* Y₃RhAl₃Sn₂ (P31m): LAK DOS within ~0.4 eV of E_F 0.319 states/eV per atom
* ZrTiCSe (P6₃mc): TM DOS within ~0.4 eV of E_F 0.288 states/eV per atom
* Au6Ag15Zn10Ni2 (P1), far pair: r2SCAN+rVV10 DOS within ~0.4 eV of E_F 0.330 states/eV per atom
* Zr₂Nb₂CN (P4mm), W_Nb defect (next to 4 C and 1 N), 1 in every 8 substituted: vdW-DF3-opt2 DOS within ~0.4 eV of E_F 0.721 states/eV per atom
* TaTi₂C₂Si (P-3m1), Si_C× defect (next to 3 Ta and 3 Ti), 48 atoms/cell: MS0 DOS within ~0.4 eV of E_F 0.261 states/eV per atom
* V6WMo (Amm2), Mn substituting for Mo, 1 in 4: r2SCAN+rVV10 DOS within ~0.4 eV of E_F 1.198 states/eV per atom
* niobium diboride (P-3m1), Bi_Nb defect, 1 in every 18 substituted: GGA-PBEsol DOS within ~0.4 eV of E_F 0.338 states/eV per atom
* La₃FeGa₃Ge₂ (P31m), Hᵢ× defect, 27 atoms/cell: GGA-PBEsol (remark: doubtful) DOS within ~0.4 eV of E_F 0.515 states/eV per atom, DOS spin polarization near E_F -0.09 %, total magnetic moment per cell 0.107 Bohr magnetons, max. atomic spin moment m_s 0.788 Bohr magnetons
* La₃Cu₄Zn₇ (C2/m), Zn_Cu× defect (5-fold site), 28 atoms/cell: r²SCAN DOS within ~0.4 eV of E_F 0.507 states/eV per atom
* EuMg2Sb2 (P-3m1), neutral Kr interstitial, 30-atom cell: HSE DOS within ~0.4 eV of E_F 0.009 states/eV per atom, total magnetic moment per cell 42 Bohr magnetons, max. atomic spin moment m_s 6.982 Bohr magnetons
* Ti₄Mo₂Si₅ (C2/c), C_Si defect (next to 4 Mo, 2 Si and 4 Ti), 1 in every 20 substituted: HSE DOS within ~0.4 eV of E_F 0.315 states/eV per atom
* Ta₁₁TiAl₃C₉ (Cm), middle one of the dopant pairs: r²SCAN DOS within ~0.4 eV of E_F 0.274 states/eV per atom
* 4H(b)-tantalum diselenide, vanadium dopant on a tantalum site (site 2 of 2), x_V = 6.25%: r2SCAN+D3(BJ) DOS within ~0.4 eV of E_F 0.421 states/eV per atom, DOS spin polarization near E_F -5.36 %, max. atomic spin moment m_s 1.748 Bohr magnetons
* Hf2Zn3In (Fmmm): N12 DOS within ~0.4 eV of E_F 0.505 states/eV per atom
* CuZnRhO₄ (Imma), V_Zn× defect, 28 atoms/cell: r²SCAN DOS within ~0.4 eV of E_F 0.626 states/eV per atom
* LaZn₅Ga₇ (C2), Oᵢ× defect, 26 atoms/cell: GGA-PBEsol DOS within ~0.4 eV of E_F 0.360 states/eV per atom
* A15 triniobium aluminide: LDA DOS within ~0.4 eV of E_F 1.315 states/eV per atom
* Ca₃Mg₃In₂ (P-62m): GGA-PBEsol DOS within ~0.4 eV of E_F 0.644 states/eV per atom
* La₂InGa (P4/mmm), Zn_Ga defect, 1 in every 8 substituted: HSE DOS within ~0.4 eV of E_F 0.452 states/eV per atom
* Sc₂Pd₈Te (P4/mmm), Se_Te defect, 1 in every 4 substituted: GGA-PBEsol DOS within ~0.4 eV of E_F 0.305 states/eV per atom
* Ta6NbN7 (Pm), W substituting for Ta (site 2 of 3), 1 in 12: MS-B86bl DOS within ~0.4 eV of E_F 0.100 states/eV per atom
* PtCu₃Zn₄ (Pmma), Al_Zn defect (site 2 of 2), 1 in every 16 substituted: r2SCAN+SOC DOS within ~0.4 eV of E_F 0.282 states/eV per atom
* B20 NiSi (P213), Pd substituting for Si, 1 in 16: r2SCAN+rVV10 DOS within ~0.4 eV of E_F 0.292 states/eV per atom
* Ba2Pt4Ga3Sb (C222), La substituting for Ba, 1 in 6: WC DOS within ~0.4 eV of E_F 0.424 states/eV per atom
* palladium, Ti_Pd defect, 1 in every 27 substituted: GGA-PBEsol DOS within ~0.4 eV of E_F 1.419 states/eV per atom
* Ag₂MnSbSe₄ (Pmn2₁): GGA-PBEsol DOS within ~0.4 eV of E_F 0.308 states/eV per atom, DOS spin polarization near E_F 76.52 %, Hill-averaged shear modulus G_H 7.69 GPa, isotropic Young's modulus in the Voigt–Reuss–Hill (VRH) scheme 21.75 GPa, max. atomic spin moment m_s 3.620 Bohr magnetons, ν_VRH 0.414
* Co3PdNi3 (I4mm), neutral Ni-on-Co antisite (site 1 of 3), 35-atom cell: GGA-PBEsol DOS within ~0.4 eV of E_F 1.240 states/eV per atom, DOS spin polarization near E_F -64.50 %, total magnetic moment per cell 35.46 Bohr magnetons, max. atomic spin moment m_s 1.812 Bohr magnetons
* RuWO₅ (Pmma), N_O defect (next to 2 Ru), 1 in every 20 substituted: vdW-DF3-opt1 (remark: doubtful: the average over energy may be far from the value at the Fermi level itself, and can even change the other way) DOS within ~0.4 eV of E_F 0.223 states/eV per atom
* MnIr₃ (Pm-3m), V_Ir× defect, 32 atoms/cell: r²SCAN DOS within ~0.4 eV of E_F 0.996 states/eV per atom, DOS spin polarization near E_F 44.26 %, total magnetic moment per cell 19.41 Bohr magnetons, max. atomic spin moment m_s 3.392 Bohr magnetons
* PtPd₅GeSi₂ (Amm2), Zn_Pd defect (site 3 of 3), 1 in every 20 substituted: HSE DOS within ~0.4 eV of E_F 0.136 states/eV per atom
* La₃Ag₄Sn₂Ge₂ (C2/m): r²SCAN DOS within ~0.4 eV of E_F 0.280 states/eV per atom
* SrLa₂Ag (P4mm), Na_Sr defect, 1 in every 8 substituted: HSE DOS within ~0.4 eV of E_F 1.004 states/eV per atom